DFT results

Al<sub>4</sub>Ga<sub>2</sub>O<sub>9</sub> (0001) (space group P-3c1) (top layer Ga, then 3 O and, on the other side, top layer Al, then 3 O and Al) was studied in r2SCAN, where its mean surface energy equals 1.52 J/m², its empty surface states below conduction bottom equals 0.93 eV and its mean tensile surface stress averaged over directions equals -3.4 N/m. huntite-type B<sub>4</sub>CeO<sub>12</sub>Sc<sub>3</sub> (10-11) (top layer 2 O, then Sc and, on the other side, top layer O, then O and B) was studied in r2SCAN+U, where its mean surface energy equals 0.91 J/m², its filled surface states above valence top equals 0.18 eV and its mean tensile surface stress averaged over directions equals 1.3 N/m. tetragonal perovskite O<sub>3</sub>PbTi (100) (top layer PbO, then TiO<sub>2</sub> and, on the other side, top layer TiO<sub>2</sub>, then PbO) was studied in r2SCAN, where its mean surface energy equals 0.83 J/m² and its mean tensile surface stress averaged over directions equals 1.7 N/m. Ir<sub>3</sub>La<sub>2</sub>Mn (10-11) (space group R-3m) (top layer Ir, then La and, on the other side, top layer La, then MnIr<sub>2</sub>) was studied in r2SCAN, where its mean surface energy equals 1.52 J/m² and its mean tensile surface stress averaged over directions equals 2.6 N/m. Within r2SCAN, Ca<sub>7</sub>CuO<sub>12</sub>Pt<sub>2</sub> (001) (space group C2) (top layer O, then 2 Ca and, on the other side, top layer Ca, then O) is found to have a mean surface energy of 1.35 J/m², a filled surface states above valence top of 0.21 eV, an empty surface states below conduction bottom of 0.73 eV and a mean tensile surface stress averaged over directions of 1.1 N/m. Within r2SCAN, ordered NiGe<sub>0.75</sub>Si<sub>0.25</sub> (001) (space group Pm) (top layer Ge, then Ni, Ni and Ge and, on the other side, top layer Ge, then Ni, Ni and Si) is found to have a mean surface energy of 1.44 J/m² and a mean tensile surface stress averaged over directions of 1.1 N/m. CoMn<sub>2</sub>Sn (011) (space group Imm2) (top layer Mn, then Co and, on the other side, top layer Mn, then Sn) was studied in r2SCAN, where its mean surface energy equals 1.35 J/m² and its mean tensile surface stress averaged over directions equals 1.7 N/m. Ba<sub>4</sub>Cu<sub>5</sub>FeO<sub>14</sub>Y<sub>2</sub> (130) (space group Cmmm) (top layer half a layer of O, then O, O, O, BaCu and YCu and, on the other side, top layer half a layer of O, then O, O, O, BaCu and YFe) was studied in r2SCAN, where its mean surface energy equals 1.04 J/m² and its mean tensile surface stress averaged over directions equals 1.0 N/m. Within r2SCAN, Ir<sub>3</sub>Sc<sub>4</sub>Zn (01-12) (space group R-3m) (top layer 2 Sc, then 2 Ir and, on the other side, top layer IrZn, then 2 Sc) is found to have a mean surface energy of 1.91 J/m² and a mean tensile surface stress averaged over directions of 2.0 N/m. The (001) surface of La4PdAu3 (space group Pmm2) (ending in La over Au and Pd and, on the other side, ending in La over Au and Au) was studied in r2SCAN, where its mean surface energy equals 0.75 J/m² and its mean tensile surface stress averaged over directions equals 0.9 N/m. MnP<sub>4</sub> (001) (space group Cc) (top layer P, then P and Mn) was studied in r2SCAN, where its mean surface energy equals 1.02 J/m² and its mean tensile surface stress averaged over directions equals 1.3 N/m. lacunar spinel AlS<sub>8</sub>V<sub>4</sub> (111) (space group F-43m) (top layer V, then 3 S and, on the other side, top layer Al, then S) was studied in r2SCAN, where its mean surface energy equals 0.72 J/m² and its mean tensile surface stress averaged over directions equals -0.6 N/m. ErZn<sub>2</sub> (101) (space group Imma) (top layer Er, then Er and, on the other side, top layer 2 Zn, then 2 Zn) was studied in r2SCAN, where its mean surface energy equals 1.54 J/m² and its mean tensile surface stress averaged over directions equals 0.2 N/m. Within r2SCAN, the (001) surface of W2B (space group I4/mcm) (ending in 2 W over B and, on the other side, ending in B over 2 W) is found to have a mean surface energy of 3.22 J/m² and a mean tensile surface stress averaged over directions of 2.6 N/m. Ga<sub>3</sub>Ti<sub>2</sub>Zr<sub>3</sub> (0001) (space group P6<sub>3</sub>/mcm) (top layer Zr<sub>3</sub>Ga<sub>3</sub>, then 2 Ti and, on the other side, top layer 2 Ti, then Zr<sub>3</sub>Ga<sub>3</sub>) was studied in r2SCAN, where its mean surface energy equals 1.84 J/m² and its mean tensile surface stress averaged over directions equals 0.5 N/m. Within r2SCAN, the (0001) surface of Fe3Ge2 (space group R-3m) (ending in 2 Ge over 3 Fe and, on the other side, ending in 3 Fe over Ge) is found to have a mean surface energy of 1.40 J/m² and a mean tensile surface stress averaged over directions of 1.7 N/m. Within r2SCAN, the (201) surface of Sc6Zr2O (space group C2/m) (ending in Sc over 2 Sc and, on the other side, ending in Zr over Sc2O) is found to have a mean surface energy of 1.25 J/m² and a mean tensile surface stress averaged over directions of 0.9 N/m. Within r2SCAN, IrSnTm (11-21) (space group P-62m) (top layer 2 Ir, then 2 Tm and, on the other side, top layer IrSn, then Tm) is found to have a mean surface energy of 1.29 J/m² and a mean tensile surface stress averaged over directions of 1.7 N/m. Within r2SCAN, Ba<sub>2</sub>In<sub>4</sub>PdPt (001) (space group Amm2) (top layer Ba, then 2 In and Pd and, on the other side, top layer Ba, then 2 In and Pt) is found to have a mean surface energy of 0.60 J/m² and a mean tensile surface stress averaged over directions of 0.7 N/m. BiLaPd<sub>6</sub> (100) (space group P4/mmm) (top layer LaPd<sub>2</sub>Bi, then 4 Pd and, on the other side, top layer 4 Pd, then LaPd<sub>2</sub>Bi) was studied in r2SCAN, where its mean surface energy equals 1.20 J/m² and its mean tensile surface stress averaged over directions equals 1.7 N/m. The (11-21) surface of Ti3Mn3SiAs2 (space group P-62m) (ending in 2 As over 2 Ti and, on the other side, ending in MnSi over Ti) was studied in r2SCAN, where its mean surface energy equals 1.48 J/m² and its mean tensile surface stress averaged over directions equals 1.0 N/m. Al<sub>16</sub>Ir<sub>7</sub>Sc<sub>6</sub> (110) (space group Fm-3m) (top layer Sc<sub>2</sub>Ir<sub>3</sub>Al<sub>8</sub>, then 2 Al and, on the other side, top layer 2 Al, then 2 Sc) was studied in r2SCAN, where its mean surface energy equals 1.75 J/m² and its mean tensile surface stress averaged over directions equals 2.2 N/m. O<sub>8</sub>PVY<sub>2</sub> (110) (space group I-4m2) (top layer 2 O, then YP and, on the other side, top layer 2 O, then YV) was studied in r2SCAN, where its mean surface energy equals 0.95 J/m², its filled surface states above valence top equals 0.50 eV and its mean tensile surface stress averaged over directions equals 1.8 N/m. Ca<sub>2</sub>InPd<sub>3</sub> (01-12) (space group R-3m) (top layer PdIn, then Ca and, on the other side, top layer Ca, then 2 Pd) was studied in r2SCAN, where its mean surface energy equals 1.04 J/m² and its mean tensile surface stress averaged over directions equals 1.2 N/m. Within r2SCAN, Hf<sub>2</sub>InNb (001) (space group P4/mmm) (top layer In, then Hf and, on the other side, top layer Hf, then Nb) is found to have a mean surface energy of 1.53 J/m² and a mean tensile surface stress averaged over directions of 2.5 N/m. InSc<sub>3</sub> (100) (space group Pm-3m) (top layer ScIn, then 2 Sc and, on the other side, top layer 2 Sc, then ScIn) was studied in r2SCAN, where its mean surface energy equals 1.25 J/m² and its mean tensile surface stress averaged over directions equals 1.3 N/m. Within r2SCAN, Ba<sub>12</sub>O<sub>19</sub>V<sub>4</sub> (111) (space group C2/m) (top layer O, then 2 O and, on the other side, top layer 2 O, then Ba and BaO<sub>2</sub>) is found to have a mean surface energy of 0.57 J/m² and a mean tensile surface stress averaged over directions of 0.2 N/m. Within r2SCAN+rVV10, B<sub>4</sub>Br<sub>23</sub>Tb<sub>16</sub> (110) (space group C2/m) (top layer 4 Br (out of 9 Br), then 5 Tb and, on the other side, top layer 5 Br (out of 9 Br), then 5 Tb) is found to have a mean surface energy of 0.41 J/m² and a mean tensile surface stress averaged over directions of 0.1 N/m. Within r2SCAN, CN<sub>2</sub>Sc<sub>6</sub> (001) (space group C2/m) (top layer half a layer of N, then Sc, Sc and N and, on the other side, top layer half a layer of N, then Sc, Sc and C) is found to have a mean surface energy of 1.91 J/m² and a mean tensile surface stress averaged over directions of 0.4 N/m. Fe<sub>14</sub>GaGe (110) (space group Cmmm) (top layer Fe<sub>3</sub>Ga, then 4 Fe and, on the other side, top layer 4 Fe, then Fe<sub>3</sub>Ge) was studied in r2SCAN, where its mean surface energy equals 2.35 J/m² and its mean tensile surface stress averaged over directions equals 1.7 N/m. Within r2SCAN, In<sub>3</sub>PdPt<sub>2</sub>Sc<sub>3</sub> (10-10) (space group P-62m) (top layer In, then Pt and, on the other side, top layer ScPdIn, then In) is found to have a mean surface energy of 1.46 J/m² and a mean tensile surface stress averaged over directions of 1.3 N/m. Within r2SCAN, Heusler AlMnNi<sub>2</sub> (100) (top layer MnAl, then 2 Ni and, on the other side, top layer 2 Ni, then MnAl) is found to have a mean surface energy of 2.36 J/m² and a mean tensile surface stress averaged over directions of 2.9 N/m.